Calculated properties

Formula  System  Theory  R_Te–Cl [Å]  R_Te–N [Å]  Cl–Te–N valence angle [deg]
gaseous TeCl(NEtMe)  name: chloro(ethylmethylamido)tellurium  ωB97X-D3(BJ)  2.367  1.953  102